formula & space group & theory & ΔH$_f$ [eV atom⁻¹] \\
\hline
Au1 In3 Zr4 & P4/mmm & PET-OMAD-S (machine-learned potential) & -0.43 \\